Simulation summary

We ran r2SCAN+rVV10 on cubic ZnPo (F-43m) and found that its first moment of the normalized phonon density of states is 108 cm⁻¹, its Debye temp. (from avg. phonon frequency) is 206 K, its largest phonon DOS gap is 45 cm⁻¹, its zero-point energy is 20.0 meV per atom and its heat capacity per unit mass at constant volume and 298 K is 0.177 J/(g K).
When Sr2RhIrO8 (P-1) is calculated with DFT (r2SCAN), the centroid of the Sr-projected phonon DOS is 132 cm⁻¹, the centroid of the Rh-projected phonon DOS is 254 cm⁻¹, the centroid of the Ir-projected phonon DOS is 199 cm⁻¹ and the centroid of the O-projected phonon DOS is 429 cm⁻¹.
We ran r2SCAN+U on tetragonal BiNiSbO6 (P42nm) and found that its first moment of the normalized phonon density of states is 365 cm⁻¹, its Debye temp. (from avg. phonon frequency) is 700 K, its largest phonon DOS gap is 80 cm⁻¹, its zero-point energy is 67.9 meV per atom and its heat capacity per unit mass at constant volume and 298 K is 0.350 J/(g K).
When Cs2MnO4 (Pnma) is calculated with r2SCAN+U, the centroid of the Cs-projected phonon DOS is 62 cm⁻¹, the centroid of the Mn-projected phonon DOS is 393 cm⁻¹ and the centroid of the O-projected phonon DOS is 386 cm⁻¹.
When CuZrF6 (P-1) is calculated with DFT (r2SCAN), the centroid of the Cu-projected phonon DOS is 213 cm⁻¹, the centroid of the Zr-projected phonon DOS is 236 cm⁻¹ and the centroid of the F-projected phonon DOS is 277 cm⁻¹.
When NiGaCr4Se8 (F-43m) is calculated with DFT (r2SCAN), the first moment of the normalized phonon density of states is 180 cm⁻¹, the Debye temp. (from avg. phonon frequency) is 345 K, the largest phonon DOS gap is 0 cm⁻¹, the zero-point energy is 33.4 meV per atom and the heat capacity per unit mass at constant volume and 298 K is 0.336 J/(g K).
When Cu(SCN)2 (P-1) is calculated with r2SCAN+rVV10, the centroid of the Cu-projected phonon DOS is 160 cm⁻¹, the centroid of the C-projected phonon DOS is 750 cm⁻¹, the centroid of the N-projected phonon DOS is 586 cm⁻¹ and the centroid of the S-projected phonon DOS is 249 cm⁻¹.
We ran DFT (r2SCAN) on tetragonal Rb3Nb(O2)4 (I-42m) and found that its centroid of the Rb-projected phonon DOS is 81 cm⁻¹, its centroid of the Nb-projected phonon DOS is 282 cm⁻¹ and its centroid of the O-projected phonon DOS is 399 cm⁻¹.
We ran r2SCAN+U on tetragonal MnCrSnO6 (P42nm) and found that its centroid of the Mn-projected phonon DOS is 326 cm⁻¹, its centroid of the Cr-projected phonon DOS is 323 cm⁻¹, its centroid of the Sn-projected phonon DOS is 208 cm⁻¹ and its centroid of the O-projected phonon DOS is 473 cm⁻¹.
We ran DFT (r2SCAN) on cubic Ba2MgIrO6 (Fm-3m) and found that its centroid of the Ba-projected phonon DOS is 113 cm⁻¹, its centroid of the Mg-projected phonon DOS is 292 cm⁻¹, its centroid of the Ir-projected phonon DOS is 206 cm⁻¹ and its centroid of the O-projected phonon DOS is 406 cm⁻¹.
We ran DFT (r2SCAN) on tetragonal Cu7Ag (P4/mmm) and found that its centroid of the Cu-projected phonon DOS is 162 cm⁻¹ and its centroid of the Ag-projected phonon DOS is 143 cm⁻¹.
When tetragonal CuHg2AlS4 (I-4) is calculated with DFT (r2SCAN), the centroid of the Cu-projected phonon DOS is 112 cm⁻¹, the centroid of the Hg-projected phonon DOS is 56 cm⁻¹, the centroid of the Al-projected phonon DOS is 321 cm⁻¹ and the centroid of the S-projected phonon DOS is 257 cm⁻¹.